First-principles data

Crystal	Space group	Theory	Result
CaPdUSe₃	P2₁/m, #11	r²SCAN	volume 25 Å³ per atom
BaBO₂(OH)	P2₁/c, #14	r²SCAN	hole effective mass along a direction 22° from [101] 1.6 m_e; b-axis hole effective mass 7.0 m_e; hole effective mass along a direction 19° from [101̄] 9.5 m_e
Au₅Zn₅Al₂	R3̄m, #166	r²SCAN	DOS(EF) (with SOC) 0.23 per eV per atom
YSbO4	P-1	r²SCAN	mean Bader effective charge QB of Y 2.29 e; mean Bader effective charge QB of Sb 3.10 e; mean Bader effective charge QB of O -1.35 e